First-principles data

[DFT (PBEsol)] HfZrSi₂O₈ (I4̄m2): enthalpy of mixing ΔH_mix from the I41/amd end members HfSiO₄ and ZrSiO₄ = 0.154 meV per atom